Computed values

crystal	symmetry	case	functional	lattice constant a [Å]	lattice constant b [Å]	lattice constant c [Å]	density [g/cm³]	mean distance to the nearest neighbour [Å]	shortest distance from Rb to its first shell of neighbours [Å]
RbSnInBr4Cl2	C2	-2.4% biaxial strain in the (001) plane	r2SCAN meta-GGA	6.956	12.59	7.601	3.548	2.719	3.255